DFT results

Hf₂ZrTaSi₄ [Pmmm, no. 47], 12 GPa
functional: MACE-MPA-0 (machine-learned potential)
V/N: 16 Å3/atom